## amorphous Al₂O₃ with 7.2 OH/nm², Hf(NO3)4 adsorbed, slab cell with a surface area of 1.11 nm²
transition-state theory on r2SCAN+rVV10 results
remark: not checked against measurements; includes a surface proton's move; one patch of a glass that a learned potential made; the slab has a lower form
Arrhenius parameter Ea of molecular desorption at 250 °C: 2.22 eV
log10(ν_des / s⁻¹) for desorption of the intact molecule at 250 °C: 19.9
log10(k_des/s⁻¹) for molecular desorption at 150 °C: -6.5
log10(k_des/s⁻¹) for molecular desorption at 250 °C: -1.5
log10(k_des/s⁻¹) for molecular desorption at 350 °C: 2.0
log10(k_des/s⁻¹) for molecular desorption at 450 °C: 4.4

## clean TiN (100) facet, (tert-butyl)(dimethylamino)dimethylsilane adsorbed, slab cell with a surface area of 1.16 nm²
transition-state theory on rev-vdW-DF2//r2SCAN+rVV10 results
remark: not checked against measurements
Arrhenius parameter Ea of molecular desorption at 250 °C: 0.76 eV
log10(k_des/s⁻¹) for molecular desorption at 150 °C: 10.5
log10(k_des/s⁻¹) for molecular desorption at 250 °C: 12.3

## pristine Mo(110), benzoic acid adsorbed, slab cell with a surface area of 1.12 nm²
transition-state theory on r2SCAN+rVV10 results
Arrhenius parameter Ea of molecular desorption at 250 °C: 4.30 eV
log10(ν_des / s⁻¹) for desorption of the intact molecule at 250 °C: 19.9
log10(k_des/s⁻¹) for molecular desorption at 150 °C: -31.4
log10(k_des/s⁻¹) for molecular desorption at 250 °C: -21.6
log10(k_des/s⁻¹) for molecular desorption at 350 °C: -14.9
log10(k_des/s⁻¹) for molecular desorption at 450 °C: -10.2

## pristine Ru(0001), tetrakis(dimethylamido)hafnium adsorbed on a full inhibitor layer of C6H6 (bound by C6H6 → C6H6*; 2.5 per nm²), slab cell with a surface area of 1.57 nm²
transition-state theory on optB88-vdW//r2SCAN+rVV10 results
remark: not checked against measurements; with estimated vibrations
Arrhenius parameter Ea of molecular desorption at 250 °C: 0.84 eV
log10(k_des/s⁻¹) for molecular desorption at 150 °C: 9.1
log10(k_des/s⁻¹) for molecular desorption at 250 °C: 11.0
log10(k_des/s⁻¹) for molecular desorption at 350 °C: 12.3